Calculated properties

Task: estimate the r2SCAN result for Mo$_{4}$Si (space group Pccm).
Answer: net spin moment 0.0 μ_B/atom

Task: estimate the r2SCAN result for Ga$_{2}$O$_{3}$ (space group Cc).
Answer: net spin moment 0.0 μ_B/atom

Task: estimate the r2SCAN result for Zn$_{3}$ScN$_{3}$ (space group R$\bar{3}$m).
Answer: net spin moment 0.0 μ_B/atom

Q: What does r2SCAN give for BeAl$_{2}$SiN$_{4}$ (space group I$\bar{4}$)?
A: The net spin moment is 0.0 μ_B/atom.

Task: estimate the r2SCAN result for BiRuO$_{4}$ (space group Pbcn).
Answer: net spin moment 0.0 μ_B/atom

Task: estimate the r2SCAN+rVV10 result for Bi$_{2}$GeSe$_{4}$ (space group R$\bar{3}$m).
Answer: net spin moment 0.0 μ_B/atom

Task: estimate the r2SCAN result for TaSiO$_{4}$ (space group P3).
Answer: net spin moment 0.0 μ_B/atom

Task: estimate the r2SCAN result for CoGa2 (space group P4/mmm) (remark: the magnetic order is undecided).
Answer: net spin moment 0.0 μ_B/atom

Task: estimate the r2SCAN result for VSi3C3H2S2 (space group P3m1) (remark: the magnetic order is undecided).
Answer: net spin moment 0.1 μ_B/atom

Task: estimate the r2SCAN+rVV10 result for BiAl3Te3 (space group Cmc21, No. 36).
Answer: net spin moment 0.0 μ_B/atom

Task: estimate the r2SCAN result for Al3O4(OH) (space group Cc).
Answer: net spin moment 0.0 μ_B/atom

Q: What does r2SCAN give for MoAl$_{4}$C$_{3}$ (space group P$\bar{1}$) (remark: the magnetic order is undecided)?
A: The net spin moment is 0.0 μ_B/atom.

Q: What does r2SCAN give for Li$_{3}$FeN$_{2}$ (space group Pmna)?
A: The net spin moment is 0.0 μ_B/atom.

Task: estimate the r2SCAN+rVV10 result for Zn$_{2}$(CO$_{3}$)S (space group Pmma).
Answer: net spin moment 0.0 μ_B/atom

Task: estimate the r2SCAN result for Y$_{2}$MoN$_{3}$ (space group C2/m).
Answer: net spin moment 0.0 μ_B/atom

Q: What does r2SCAN give for MnNiGa (space group I4mm)?
A: The net spin moment is 1.4 μ_B/atom.

Task: estimate the r2SCAN result for Fe$_{7}$CoRh$_{6}$ (space group P4/mmm).
Answer: net spin moment 2.2 μ_B/atom

Task: estimate the r2SCAN result for CaCO$_{3}$ (space group P2$_{1}$2$_{1}$2$_{1}$).
Answer: net spin moment 0.0 μ_B/atom

Q: What does r2SCAN give for Rb2AgO(NO3) (space group P21)?
A: The net spin moment is 0.0 μ_B/atom.

Task: estimate the r2SCAN+U result for La4Cu3MoO12 (space group P21/m) (remark: the magnetic order is undecided).
Answer: net spin moment 0.0 μ_B/atom

Task: estimate the r2SCAN+rVV10 result for Pt$_{3}$CuSnGe$_{3}$ (space group Pm).
Answer: net spin moment 0.0 μ_B/atom

Task: estimate the r2SCAN+rVV10 result for Y$_{2}$(CN$_{2}$)$_{3}$ (space group R$\bar{3}$c).
Answer: net spin moment 0.0 μ_B/atom

Q: What does r2SCAN give for CuGeC (space group P3)?
A: The net spin moment is 0.0 μ_B/atom.

Q: What does r2SCAN give for MgFeAg$_{2}$ (space group P4/mmm) (remark: the magnetic order is undecided)?
A: The net spin moment is 0.7 μ_B/atom.

Task: estimate the r2SCAN result for ZrTa$_{2}$Ge$_{3}$ (space group P2$_{1}$/c).
Answer: net spin moment 0.0 μ_B/atom

Task: estimate the r2SCAN+rVV10 result for Te$_{2}$SO$_{3}$ (space group P1).
Answer: net spin moment 0.0 μ_B/atom

Q: What does SCAN give for TiO2 (space group C2/c)?
A: The net spin moment is 0.0 μ_B/atom.

Q: What does r2SCAN+rVV10 give for Si$_{2}$Sb$_{3}$ (space group P$\bar{6}$m2)?
A: The net spin moment is 0.0 μ_B/atom.

Q: What does r2SCAN give for Mn$_{2}$PtN (space group I$\bar{4}$m2)?
A: The net spin moment is 0.0 μ_B/atom.

Task: estimate the r2SCAN+U result for CoPtGa$_{2}$O$_{6}$ (space group P$\bar{1}$).
Answer: net spin moment 0.0 μ_B/atom

Task: estimate the r2SCAN+rVV10 result for Ag$_{2}$ScSbO$_{5}$ (space group Pnna).
Answer: net spin moment 0.0 μ_B/atom

Task: estimate the r2SCAN result for AlMo$_{3}$N$_{5}$ (space group Pmc2$_{1}$).
Answer: net spin moment 0.0 μ_B/atom